First-principles data

Task: estimate the RPBE at r2SCAN's lattice result for P at the Si position in sinoite (Si$_2$N$_2$O) (charge -1, C1 symmetry).
Answer: P–O bond length at the defect 1.625 Å